Compound, Case, Theory, Remark, Result
"(Ca, Zr)-codoped w-AlN with Ca on 8.33% and Zr on 8.33% of cation sites", "(0001) film at +2% biaxial strain, one quasi-random Al40Ca4Zr4N48 cell, single domain", DFT-PBEsol, not checked against measurements, "e33 piezoelectric coefficient 2.40 C/m²; e31 piezoelectric coefficient -0.59 C/m²; e15 piezoelectric coefficient -0.23 C/m²; e31,f piezoelectric coefficient of a substrate-clamped film -1.82 C/m²"
"hexagonal wurtzite AlN containing indium on 16.7% of cation sites, arranged as whole columns along [0001]", "stress-free, Al40In8N48 cell, single domain", r²SCAN+rVV10, not checked against measurements, "e33 piezoelectric coefficient 1.44 C/m²; e31 piezoelectric coefficient -0.60 C/m²; e15 piezoelectric coefficient -0.35 C/m²; e31,f piezoelectric coefficient of a substrate-clamped film -1.03 C/m²"
polar orthorhombic (Pca21) ZrO2 with Ba on 3.12% of the cation sites and compensating vacancies on 1.56% of the O sites, "stress-free, one quasi-random Zr31BaO63 cell, single domain, axis 1 the long one and 3 along the polarization as counted from fluorite", DFT (r2SCAN), not checked against measurements, e33 piezoelectric coefficient -1.42 C/m²; e31 piezoelectric coefficient -1.92 C/m²; e32 piezoelectric coefficient -2.05 C/m²; e15 piezoelectric coefficient -0.33 C/m²; e24 piezoelectric coefficient 0.64 C/m²
Hf0.5Zr0.5O2 (polar orthorhombic Pca2₁) doped with Mg on 3.12% of the cation sublattice and charge-balanced by vacancies on 1.56% of O sites, "(111) film at -1% biaxial strain, one quasi-random Zr16Hf15MgO63 cell, single domain, axis 1 the long one and 3 along the polarization as counted from fluorite", DFT-PBEsol, not checked against measurements, e33 piezoelectric coefficient -1.45 C/m²; e31 piezoelectric coefficient -1.18 C/m²; e32 piezoelectric coefficient -1.52 C/m²; e15 piezoelectric coefficient -0.19 C/m²; e24 piezoelectric coefficient 0.72 C/m²